Calculations on TaNbWCu3 (space group Pm) with r2SCAN yield a mean distance from the Cu site to its first shell of neighbours of 2.835 Å.
With r2SCAN, we obtain for Ca2AuCu3 (space group Cm) a mean distance from the Cu site to its first shell of neighbours of 2.746 Å.